LiAgGe2 in P-6m2
functional: r²SCAN
volume per atom: 34 Å3/atom